Calculated properties

Compound  Space group  Method  Remark  Binding energy of the lowest zero-momentum exciton [eV]  Refractive index at 589 nm including excitonic effects
LaAlH6  Fm-3m  G0W0+BSE  doubtful  1.102  1.927